We ran r2SCAN with half a core hole on an O atom (neighbours Zn at 1.89 Å (which has 4 O), Zn at 1.92 Å (4 O), In at 2.03 Å (6 O)) in InGaZnO₄ in a low-density amorphous state at 4.75 g/cm³ (pristine, quenched model 7, 1 eV broadening, energies calibrated against the measured ZnO peak) (remark: not checked against measurements; a learned potential made the glass) and found that its peak cross-section of the O K-edge absorption (1st of 3 peaks) is 0.98 Mb, its peak cross-section of the O K-edge absorption (2nd of 3 peaks) is 0.87 Mb and its peak cross-section of the O K-edge absorption (3rd of 3 peaks) is 0.47 Mb.

When a supported Bi3 cluster on the bare (10-10) facet of ZnO in the wurtzite (B4) structure (most stable cluster geometry obtained, surface reaction not included) is calculated with rev-vdW-DF2 (remark: the same calculation in r2SCAN+rVV10 missed its lab check), the binding energy per atom against isolated adatoms (positive if bound) is 0.79 eV, the energy to detach one atom as an isolated adatom is 0.91 eV and the binding energy per atom against free atoms (positive if bound) is 2.55 eV.